| Compound | Symmetry | Method | net magnetization [Bohr magnetons per atom] |
|---|---|---|---|
| stannous chloride (SnCl2) | P63/m | r2SCAN+rVV10 | 0.00 |
| Ag3AsCl6 | P21 | r2SCAN meta-GGA | 0.00 |
| Mn3PdN antiperovskite | - | r2SCAN meta-GGA | 0.00 |
| Fe3Se5S | Pmn21 | r2SCAN meta-GGA | 0.00 |
| Ti3Tc | Fm-3m | r2SCAN meta-GGA | 0.72 |
| sodium orthosilicate (Na4SiO4) | P42/nmc | r2SCAN meta-GGA | 0.00 |
| SbO2F | I4/m | r2SCAN+rVV10 | 0.00 |
| bismuth selenoiodide (BiSeI) | Pnma | vdW-DF3-opt2 | 0.00 |